Simulation summary

WC run on InGaAlP₃ (indium gallium aluminum phosphide) [Cm], (010) facet, film thickness 4.0 Å finished: E_vac − E_CBM = 3.5 eV
PBEsol run on (100)-oriented TiSiO₄ surface [Cmmm], film thickness 6.2 Å finished: ionization potential = 7.8 eV